Computed values

nickel trialuminide in Pnma, orthorhombic, cementite-type structure, axes c < a < b, in shear on (110) along [001], other stresses relaxed by RPBE (remark: the same calculation in r2SCAN missed its lab check; the crystal gives way abruptly) -> ideal shear strength (first maximum of the true stress) 6.93 GPa
columbium carbide in Fm-3m, cubic, indium replacing niobium, rich limits set by the pure elements or spontaneous vacancies, ignoring other compounds by optB86b-vdW on r2SCAN geometries (remark: not checked against measurements) -> In impurity formation energy in the Nb-rich limit, referenced to bulk In 3.95 eV, In impurity formation energy in the C-rich limit, referenced to bulk In 3.83 eV
amorphous In-Ga oxide (In:Ga = 2:1), O atom (neighbours In at 2.06 Å (which has 6 O), In at 2.06 Å (7 O), In at 2.08 Å (6 O)), defect-free, quenched sample 7, 1 eV broadening, energy scale calibrated to ZnO's measured peak by LAK with a full core hole on r2SCAN geometries (remark: not checked against measurements; a learned potential made the glass) -> O K-edge σ<sub>abs</sub> at peak 1 of 4 0.94 Mb, O K-edge absorption cross section at the 2nd of 4 peaks 0.68 Mb, peak absorption cross section σ<sub>peak</sub> at the oxygen K edge (3rd peak out of 4) 0.69 Mb, absolute height of the 4th of 4 oxygen K-edge XAS peaks 0.34 Mb
interstitial N at the coincidence interface of tetragonal MoSi2(110) with O-terminated α-quartz SiO2(0001), one solute atom per 1.59 nm², matched at 9:7 surface cells, rotated by 19°, SiO2 strained by 4.4% and 4% by GGA-PBEsol (remark: the same calculation in r2SCAN missed its lab check; an idealized interface, with no sites tried inside the SiO2; the partner has distorted; the conductor would break within itself first; the fracture surfaces are metastable; the bare oxygen-rich face may have a lower form) -> free-surface minus interface segregation energy per solute atom (Rice-Wang, negative = embrittling), with the solute on the MoSi<sub>2</sub> fracture surface -0.44 eV
diamond (carbon), substitutional palladium dopant, charge 0, spin 1, about C3v symmetry, nucleus: C with 4 C at 1.52 to 1.55 Å, 3.93 Å from the atom with the most spin, mean of 6 alike by r2SCAN on HSE06 geometries -> spin density integrated over the atom's Voronoi cell 0.032 electrons
monoclinic polymorph of Hf<sub>0.5</sub>Zr<sub>0.5</sub>O<sub>2</sub> (space group P21/c), clamped to the polar phase's (101) plane at +2% biaxial strain, in its own lowest orientation, one quasi-random Hf16Zr16O64 cell by HSE06 on r2SCAN+rVV10 geometries (remark: not checked against measurements) -> energy relative to the polar orthorhombic Pca2_1 film 23.0 meV per formula unit
layered hexagonal (held flat) Zn0.67Mg0.33O with La on 4.17% of the cation sites and compensating vacancies on 2.08% of the cation sites, stress-free, one quasi-random Zn29Mg16La2O48 cell by r2SCAN+rVV10 -> volume per cation site 22.88 Å³, c-to-a ratio 1.264
hydroxylated (001) surface of anatase TiO<sub>2</sub> with 4.7 terminal OH groups per nm², surface O atom (bonded to H and Ti, and to Al of the adsorbate; donating an H bond to O; level with the adsorbate-free surface's top heavy atom) beside intact adsorbed AlMe3, coverage 0.78 per nm² by r2SCAN+rVV10 (remark: the real surface's full reconstruction is left out; at best metastable, as a reacted form is lower) -> internuclear distance of the oxygen-hydrogen bond 1.02 Å, internuclear distance of the oxygen-titanium bond 1.85 Å, r(O_surf–Al_ads) 1.93 Å, H···acceptor distance of the hydrogen bond donated to O 1.49 Å
Al(C2H5)3 adsorbed on Al-terminated γ-TiAl(110) precovered with 6.6 C2H5 per nm², 1.37 nm² cell by rev-vdW-DF2 (remark: the surface itself rearranges; an adsorbed state may be short-lived; may include a further rebuilding of the surface) -> d(Al–C) in the adsorbate 1.98 Å, C–C bond length in the adsorbate 1.54 Å
a-InGaZnO (In:Ga:Zn = 10:1:1), O atom (bonded to 2 In and 1 Ga; 2.85 Å from the defect) at an O vacancy with one H 3.3 Å away (charge -1; as H on metal; the missing O was bonded to 2 Ga and 1 Zn; the metals nearest to the vacant site are Ga at 1.6 Å, In at 2.0 Å, Ga at 2.2 Å, Zn at 3.3 Å and In at 3.7 Å) by HSE06 on r2SCAN geometries (remark: such values missed their lab check; a learned potential made the glass; it may ionize in a larger cell; metals trap two of the electrons, and in HSE06 such forms are almost never as stable as charge +1; includes a lasting rearrangement of the glass) -> ¹⁷O quadrupolar coupling constant C_Q 6.04 MHz
wurtzite AlN(0001) capacitor with short-circuited Pt(111) electrodes, 8 cation planes thick, fcc Pt strained to fit the film, abrupt single-domain model, with 1/3 N added for each outermost cation at its top interface, polarized away from the top interface by r2SCAN+rVV10 (remark: the same calculation in HSE06 missed its lab check; an electrode reconstructed) -> electron SBH at the interface on the tail side of the polarization vector 2.60 eV, conduction-band offset from the electrode Fermi level (P toward the interface) 3.52 eV, hole Schottky barrier height with polarization pointing away from the interface 2.36 eV, hole Schottky barrier height with polarization pointing toward the interface 1.43 eV
Si dangling bond (backed by three C) with added S near the interface of nitrided SiO2 on the polar faces of 4H-SiC, 0.7 Å into the 4H-SiC from interface 1, the Si face, (0001), of 4H-SiC against nitrided SiO2 by HSE06 hybrid DFT (remark: one site in one model; a lower structure may be missing; the passivant also bonds to other atoms; its depth differs with its charge; this method missed its lab check) -> E<sub>t</sub> − E<sub>v</sub> (+1/0), 4H-SiC 0.67 eV
5-layer GaSe with stacking sequence AbbA-BccB-AbbA-BccB-AbbA, sites lettered from the bottom, anions in capitals by optB86b-vdW (remark: not checked against measurements; sensitive to the choice of valence shells) -> interlayer binding energy E<sub>b</sub> per interface 18.74 meV Å⁻²
SiHMe3 adsorbed on GaN(0001), with NH2 on three in four of the top Ga atoms and NH3 on the rest, coverage 0.95 per nm², intact by RPBE-D3//r2SCAN+rVV10 (remark: not checked against measurements; the slab has an unscreened polarization field) -> energy of adsorption, negative when adsorption is favorable -0.37 eV
ligand-exchange pathway from ScH<sub>2</sub>Br + BH<sub>3</sub> to ScH<sub>3</sub> + BH<sub>2</sub>Br in the gas phase by CCSD(T)//ωB97X-D3(BJ) (remark: not checked against measurements) -> ΔH of reaction at 298 K 147.5 kJ/mol
InN (P63mc) with Si on 1.39% of the In sites (4.5×10²⁰ cm⁻³), periodic array of neutral dopants, at the undoped r2SCAN lattice, no spin-orbit coupling by r2SCAN meta-GGA (remark: not checked against measurements) -> Fermi level referenced to the CBM in the charged, jellium-compensated undoped cell with as many conduction electrons 1.255 eV
hafnium(IV) oxide in Pca2<sub>1</sub>, orthorhombic, indium replacing hafnium, charge 0, spin 1/2, about C1 symmetry, nucleus: Hf with 7 O at 2.05 to 2.20 Å, 2.14 Å from the atom with the most spin by DD-PBE0 on HSE06 geometries (remark: a lower, rearranged state exists; the electron may be partly the host's own; the isotropic part lacks core polarization) -> Hf-177 isotropic HFCC -9.96 MHz, ¹⁷⁷Hf dipolar HFC A<sub>dip</sub> (A∥ = A<sub>iso</sub> + 2A_dip) -0.29 MHz
magnesium monoxide, osmium replacing magnesium, net spin 3 μB at charge +3 and 2 μB at charge +2 by HSE06 hybrid DFT -> transition level ε(+3/+2) measured from the VBM 1.44 eV, transition level ε(+3/+2) measured down from the CBM 5.10 eV
Cu(iPr-amd) adsorbed on Al-terminated θ-CuAl2(001) precovered with 5.5 C2H5 per nm², 1.83 nm² cell, iPr-amd: N,N'-diisopropylacetamidinate by rev-vdW-DF2 (remark: this method missed its lab check on clean surfaces; the surface itself rearranges; the layer rearranges into a higher form than its reference, and a lower one may exist; an adsorbed state may be short-lived) -> E<sub>ad</sub> (negative = bound) -2.26 eV, E<sub>ads</sub> − E<sub>ads</sub>(clean surface), positive if weaker 2.05 eV
gaseous GaCl(OH)2, name: chlorodihydroxogallium by binary-encounter-Bethe (BEB) theory on G0W0 levels//ωB97X-D3(BJ) (remark: not checked against measurements) -> electron energy at the peak of the ionisation cross section 87 eV
Mo(NH2)(PF3) adsorbed on Mo/N-terminated β-Mo2N(001) by RPBE//rev-vdW-DF2 (remark: the same calculation in rev-vdW-DF2 missed its lab check; some starts fell apart, so it may be short-lived) -> reaction energy of formation from solid molybdenum and the gases HF, PH<sub>3</sub>, NH<sub>3</sub> and H<sub>2</sub> -1.13 eV
gaseous SnBrI2, name: bromodiiodotin by binary-encounter-Bethe (BEB) theory on G0W0 levels//ωB97X-D3(BJ) (remark: not checked against measurements) -> electron energy at the peak of the ionisation cross section 53 eV
a-InGaZnO (In:Ga:Zn = 3:2:1), O atom (bonded to 2 In, 1 Ga and 1 Zn at 1.85 to 2.26 Å), defect-free, quenched sample 4 by r2SCAN with semicore states (remark: such values missed their lab check; a learned potential made the glass) -> ¹⁷O quadrupolar coupling constant C_Q -2.83 MHz
Hf-site Ti in O-enriched Mo(110)/m-HfO<sub>2</sub>(010)/Mo(110) (+5.6 O/nm²), 10.5 Å from the electrode's outer plane at interface 2, in the monoclinic HfO2, at a site bonded to 7 O, 9.4×10¹³ per cm² by HSE06 hybrid DFT (remark: one site in one model) -> defect charge state q at the Fermi level of the electrode -1 e, Bader electron transfer from the defect to the electrode -0.39, nearest-neighbor distance of the Ti atom, to O 2.000 Å, q<sub>B</sub>(Ti), the net Bader charge 2.10 e